Calculated properties

Calculations on Sn_Pd in δ-Pd2Al3 (substituted fraction x = 1/18) with r²SCAN yield a substitutional energy of 3.1 eV. With MS0, we obtain for a (110)-oriented orthorhombic Hf2InB2 surface (Cmmm) (d_slab = 12.1 Å) a workfunction of 3.6 eV. With HSE, we obtain for neutral V_S (site 2 of 2) in orthorhombic BaCu2S2 (Pnma) (40-atom supercell, referenced to the pure elements) (remark: doubtful: it includes the strain energy of another functional's geometry) a formation energy E_f of 3.6 eV. Calculations on a (110)-oriented tetragonal Ru2NiCu surface (P4/mmm) (d_slab = 7.2 Å) with GGA-PBEsol yield an electronic density of states near the Fermi level (within about 0.2 eV) of 1.692 states/eV per atom. With PET-OMat-S (machine-learned potential), we obtain for monoclinic Ti3RhCo2Ir6 (P2/m) a ΔH_f of -0.6 eV/atom. With GGA-PBEsol, we obtain for a (010)-oriented monoclinic GeSiN2O surface (Cc) (d_slab = 5.6 Å) an ionisation energy of 6.4 eV. Calculations on monoclinic Rb6Na2Au4Bi3Sb (Cm) with PET-OMat-S+D3(BJ) (machine-learned potential) yield a K_0 of 18 GPa. With r²SCAN, we obtain for a (11-20)-oriented trigonal Mg2Pd3Sb surface (P-3m1) (d_slab = 6.8 Å) an electronic density of states near the Fermi level (within about 0.2 eV) of 0.503 states/eV per atom. With r²SCAN, we obtain for cubic FeNi3S4 (P-43m) (remark: doubtful) an electronic density of states near the Fermi level (within about 0.4 eV) of 0.623 states/eV per atom, a spin polarization near the Fermi level of 48.88 % and a largest local magnetic moment (spin contribution) of 2.288 Bohr magnetons. Calculations on a (110)-oriented tetragonal BeSiSb2 surface (I-42d) (d_slab = 6.1 Å) with r²SCAN yield a mean distance to the closest neighbouring atom of 2.469 Å, a vertical distance between the film's topmost and bottommost nuclei of 4.700 Å and a shortest nearest-neighbor distance of 2.420 Å. Calculations on rhombohedral CaPS3 (R-3) with LDA yield a calculated minimum direct band gap of 2.684 eV. With HSE12s, we obtain for the (010) surface of Y2CoMnO6 (P21/c) (8.3 Å film) (remark: doubtful: this k-mesh is coarse for a metal) a workfunction of 5.7 eV. With r²SCAN, we obtain for rhombohedral Pt2NiSi4 (R-3m) an electronic density of states near the Fermi level (within about 0.2 eV) of 0.322 states/eV per atom. With LDA, we obtain for alpha-tin monoxide an electronic density of states near the Fermi level (within about 0.2 eV) of 0.047 states/eV per atom. With GGA-PBEsol, we obtain for neutral V_Mg (next to 1 S and 3 Te) in trigonal MgZn3S2Te2 (P3m1) (48-atom supercell, referenced to the pure elements) a formation energy E_f of 2.4 eV. With GGA-PBEsol, we obtain for tetragonal Zr2ZnIn (I4/mmm) a cell volume per atom of 20 Å^3/atom. With r²SCAN, we obtain for tetragonal CaYPd5Ge2 (P4/mmm) an electronic density of states near the Fermi level (within about 0.4 eV) of 0.461 states/eV per atom. With r²SCAN, we obtain for a (001)-oriented monoclinic Au2Ag3 surface (C2/m) (d_slab = 4.5 Å) a specific surface energy of 1.1 J/m^2. Calculations on tetragonal CoNi4 (I4/m) with r²SCAN yield a cell volume per atom of 11 Å^3/atom. Calculations on a (11-20)-oriented hexagonal EuCdPb surface (P6_3mc) (d_slab = 7.5 Å) with GGA-PBEsol yield a mean distance to the closest neighbouring atom of 3.096 Å, a vertical distance between the film's topmost and bottommost nuclei of 5.490 Å and a shortest nearest-neighbor distance of 2.974 Å. With r2SCAN+D3(BJ), we obtain for I_S (next to 1 Mo and 2 W) in orthorhombic SnW2MoS8 (Pmm2) (substituted fraction x = 1/16) an electronic density of states near the Fermi level (within about 0.4 eV) of 0.239 states/eV per atom. With HSE, we obtain for a (001)-oriented monoclinic VNiGe surface (P2_1/m) (d_slab = 13.4 Å) a workfunction of 4.5 eV. With GGA-PBEsol, we obtain for KCuSiC (P4mm) (remark: doubtful: the gap is so narrow that the bands may be inverted) an average electron effective mass of 0.37 m_e. With PET-OMAD-S (machine-learned potential), we obtain for La5RuTe4 (I4/m) an elastic stiffness constant C44 of 9.74 GPa, a ν_VRH of 0.314, a polycrystalline longitudinal sound velocity of 3.464 km s⁻¹, a shear sound speed (polycrystalline) of 1.806 km s⁻¹ and a Debye temperature derived from elastic moduli of 190.5 K.